First-principles data

formula  symmetry  system  functional  remark  result
amorphous InGaZnO4 of low density (5.24 g/cm³)  -  H atom (of a hydroxyl; nearest O at 0.967 and 2.70 Å; its O has Ga at 1.93 Å (which has 4 O), In at 2.36 Å (6 O), Zn at 2.44 Å (5 O)) at interstitial H (charge +1; as a hydroxyl; nearest metals Ga at 2.5 Å, Zn at 2.7 Å, In at 2.9 Å, Ga at 3.0 Å and In at 3.0 Å)  r²SCAN  such values missed their lab check, which had only other elements; a learned potential made the glass  ²H quadrupolar coupling constant (C_Q) 0.301 MHz; quadrupole asymmetry parameter η 0.02
amorphous In-Ga-Zn-O (In:Ga:Zn = 5:1:3)  -  O atom (bonded to 2 In and 2 Zn; 3.30 Å from the defect) at an O vacancy (charge +2; the missing O was bonded to 2 In and 1 Zn; nearest metals Zn at 2.2 Å, In at 2.3 Å, In at 2.7 Å, Zn at 3.2 Å and In at 3.3 Å)  r²SCAN  such values missed their lab check; a learned potential made the glass  NQCC C_Q for ¹⁷O 5.32 MHz; quadrupole asymmetry parameter η 0.06
amorphous-phase In$_{2}$O$_{3}$  -  In atom (bonded to 6 O; 2.67 Å from the defect) at interstitial H (charge -1; as a hydroxyl; nearest metals In at 2.6 Å, In at 2.7 Å, In at 3.0 Å, In at 3.1 Å and In at 3.2 Å)  HSE06 on r²SCAN geometries  such values missed their lab check, which had only other elements; a learned potential made the glass; it may ionize in a larger cell; metals trap two of the electrons, and in HSE06 such forms are almost never as stable as charge +1; includes a lasting rearrangement of the glass  C_Q (e²qQ/h) of ¹¹⁵In -158 MHz
gas-phase dissociative ionization e⁻ + IrMeF2 → IrF2 + CH3⁺ + 2 e⁻  -  -  PBE0-D3(BJ)//ωB97X-D3(BJ)  not checked against measurements  thermochemical reaction threshold ΔE(0 K) 12.50 eV
H-transfer step from adsorbed CH$_{3}$N to the Ru(10$\bar{1}$5) surface, CH$_{3}$N* → CH$_{2}$N* + H*  -  -  RPBE//rev-vdW-DF2  not checked against measurements  reaction energy E$_{rxn}$, non-interacting separate adsorbates 0.13 eV
the reaction CH2CCH2* → CH2CCH* + H* on Mo/N-terminated β-Mo2N(001)  -  -  rev-vdW-DF2  not checked against measurements  reaction energy E$_{rxn}$, non-interacting separate adsorbates 0.00 eV
α-quartz SiO2  P3221  interstitial Au, charge 0, spin 1/2, about C1 symmetry, nucleus: O with 2 Si at 1.62 to 1.63 Å, 2.65 Å from the atom with the most spin  PBEsol on HSE06 geometries  this charge is never the stable one  isotropic ¹⁷O HFCC -18.8 MHz; ¹⁷O anisotropic HFCC A$_{aniso}$ (A∥ = A$_{iso}$ + 2A_aniso) -2.51 MHz; C$_{Q}$(¹⁷O) -5.25 MHz; N↑ − N↓ in the atom's Voronoi cell 0.024 electrons
H-terminated Si(100)-(2×1) (initially one H per dimer atom) with 3.4 H atoms per nm² replaced by Cl  -  recoil ejection of Cl from the surface, kick along the outward normal to the Cl atom, which has 1 Cl-Si bond to the surface and is outermost, 1.18 nm² cell at 0 K  r²SCAN molecular dynamics  this method missed its lab check on differences between elements' cohesive energies  threshold energy for recoil ejection 4.97 eV; threshold recoil energy divided by the unrelaxed removal energy 1.21
w-indium nitride  -  point defect As$_{In}$, charge +2  HSE  -  on-site IFC of As (softest axis) 28.1 eV/Å²; on-site IFC of As (intermediate axis) 28.5 eV/Å²; largest eigenvalue of the on-site force-constant matrix of As 28.5 eV/Å²
Ni(C$_{6}$H$_{4}$N$_{3}$)(H$_{2}$O)$_{5}$⁺ (aq)  -  octahedral, triplet, ligand bound by 1 ring N; ligand, in any protonation state: benzotriazole  B3LYP-D4/C-PCM with no outer waters  -  highest harmonic vibrational frequency 3829 1/cm
beta-silicon nitride  P6$_{3}$/m  point defect Mg$_{Si}$, charge 0, spin 1, about Cs symmetry, nucleus: N with 3 Si at 1.74 to 1.77 Å, 2.84 Å from the atom with the most spin, mean of 2 alike  r²SCAN on HSE06 geometries  in a test radical the isotropic part was over 25% off the all-electron value  ¹⁴N isotropic hyperfine coupling constant 4.17 MHz; ¹⁴N dipolar HFCC A$_{dip}$ (A∥ = A$_{iso}$ + 2A_dip) 2.83 MHz
tetragonal (P42/nmc) ZrO2 with Sm on 12.5% of the cation sites and compensating vacancies on 3.12% of the O sites  -  stress-free, one quasi-random Zr28Sm4O62 cell  r²SCAN  not checked against measurements; 4f levels left out  calculated bandgap (counting any defect levels) 4.4 eV
Ge-doped, O-deficient polar orthorhombic Pca2_1 ZrO$_{2}$ with Ge on 3.12% of cation sites and uncompensated vacancies on 3.12% of O sites  -  stress-free, one quasi-random Zr31GeO62 cell  r²SCAN+rVV10  -  ρ 5.944 g/cm^3; effective infrared-active mode frequency 305 1/cm
gaseous TaH2F  -  name: fluorodihydridotantalum  ωB97M-V//ωB97X-D3(BJ)  a ground state's spin is unsure  Ta 5d contribution to the orbital occupied by the extra electron at the optimized anion geometry 78 %; Ta 6s contribution to the orbital occupied by the extra electron at the optimized anion geometry 5 %; residual weight of the relaxed anion's extra-electron orbital after projecting out the occupied free-atom shells 12 %; √⟨r²⟩ of the excess-electron orbital at the anion's equilibrium structure 1.7 Å
wurtzite AlN with Cr on 16.7% of the cation sites  -  stress-free, one quasi-random Al40Cr8N48 cell, lowest unconstrained path found for polarization reversal in 48 formula units  LDA  not checked against measurements; an electronic state is unsure  ferroelectric switching barrier 78.9 meV per formula unit
Ti on Nb's site in amorphous NbN  -  mean over sites  r²SCAN  a learned potential made the glass  q$_{Bader}$(Ti) 1.63 e; Bader atomic volume of Ti 9.1 Å³; m_Ti 0.0 Bohr magnetons; d$_{NN}$ of Ti 2.09 Å
unsupported (011) nanosheet comprising 8 cationic layers of orthorhombic Pca21-ZrO$_{2}$  -  polar axis c, at +1.5% biaxial strain, with 1 × (OH⁻ added on the positive face and H⁺ added on the negative face) per 39 Å² cell  r²SCAN+rVV10  not checked against measurements  average bond length of 2-fold coordinated O at the negative polar surface 2.07 Å; average Bader charge of O bonded to 2 cations at the negative polar face -1.32 e; average bond length of 3-fold coordinated O at the negative polar surface 2.14 Å; average Bader charge of O bonded to 3 cations at the negative polar face -1.32 e; mean bond distance to the cations for 2-coordinate OH on the negatively polarised face 2.23 Å; average Bader charge of OH coordinated to 2 cations on the negatively polarized surface -0.72 e
surface reaction Ti(N(CH$_{3}$)$_{2}$)(NH$_{2}$)(ads) + H(ads) → Ti(NH$_{2}$)(ads) + HN(CH$_{3}$)$_{2}$(ads) on N/Ti-terminated TiN(100)  -  -  harmonic transition-state theory on optB88-vdW//rev-vdW-DF2  the same calculation in rev-vdW-DF2 missed its lab check on barriers; the saddle is only one stage's, and another may be higher; DFT didn't follow the whole path  log10 of the forward rate constant in site⁻¹ s⁻¹ at 200 °C and unit coverages -6.9; log10 of the forward rate constant in site⁻¹ s⁻¹ at 300 °C and unit coverages -3.3; log10 of the forward rate constant in site⁻¹ s⁻¹ at 400 °C and unit coverages -0.8; log10(k$_{rev}$/s⁻¹) at 300 °C, per site at unit coverages 8.3
Ir(111)-(2×2)-O (θ = 1/4, fcc sites)  -  O atom (bonded to 2 O) of intact adsorbed O3, coverage 0.98 per nm²  r²SCAN+rVV10  at best metastable, as a reacted form is lower  smallest bond length d(O–O) 1.38 Å; O-O bond length (max) 1.43 Å; vertical position with respect to the top non-H surface atom prior to adsorption 1.4 Å
clean Mo(110)  -  reaction Mo(PhEt)2 → Mo(PhEt)* + PhEt* (Mo(PhEt)2 = bis(ethylbenzene)molybdenum) at a full inhibitor layer of butylphosphonic acid (bound by BuPO3H2 → PC4H10O3* + ½ H2; 5.9 per nm²), less one molecule per cell,, 1.54 nm² cell, gas at 10 Pa  transition-state theory on r²SCAN+rVV10  not checked against measurements; a structure isn't fully relaxed; a surface atom is drawn up, over an unknown barrier; from a constrained structure, not a true saddle; its electronic state is in doubt; the inhibitors move aside, over an unknown barrier; the reference layer relaxed to a lower form; with estimated vibrations  base-10 logarithm of the Arrhenius A factor for reaction from the adsorbed precursor state in s⁻¹ at 250 °C 13.7; common logarithm of the forward reaction rate coefficient (per second, from the adsorbed state) at 250 °C -69.0
an O vacancy with added 2 F near the interface of monoclinic HfO2(001) on amorphous SiO2  -  0.2 Å into the monoclinic HfO2 from interface 1  r²SCAN  one site in one model; the defect moves or rebonds away from this site; includes a wider rearrangement of the stack; not checked against measurements  passivation reaction energy (negative if exothermic) exchanging atoms with F2 molecules (Fermi level at mid-gap of monoclinic HfO2) -7.64 eV; passivation reaction energy (negative if exothermic) from 2 HF, releasing H2 (Fermi level at mid-gap of monoclinic HfO2) -2.00 eV
cubic niobium  Im$\bar{3}$m  isolated [110] nanowire with a diameter of 0.63 nm, made, 8 atoms per repeat  PBEsol + non-self-consistent spin-orbit coupling on rescaled r²SCAN geometries  -  Fermi-level DOS per atom 0.763 states/(eV atom)
(Y_Al, O_N) defect pair at the 180° domain wall parallel to (10$\bar{1}$0) in hexagonal wurtzite AlN  -  the zigzag inversion boundary IDB*, charge +1, defect at (0.333, 0.667, 0) and (-0.333, 0.333, 0) of the non-polar parent's cell, one defect per 93 Å² of wall  PBEsol on r²SCAN+rVV10 geometries  not checked against measurements; uncorrected for its images' field, which can attract the wall  domain-wall binding energy of the defect (positive = bound) 0.209 eV; abs(ΔE) between the two domains 0.000 eV
4H-SiC  P63mc  F migration by the interstitial mechanism, path: the lowest for long-range travel within one plane, charge -1  GGA-PBEsol  a rival form or path lies close; not checked against measurements  volume of migration, defined as +∂E$_{m}$/∂p 4.6 Å³; dE_m/dε for in-plane biaxial strain, (001) plane (ε > 0 in tension) 89 meV/%; lowest (signed) strain coefficient of the migration energy among orientations, under uniaxial tension along [100] 29 meV/%; largest (most positive) strain coefficient of the migration energy among orientations, under uniaxial tension along [100] 46 meV/%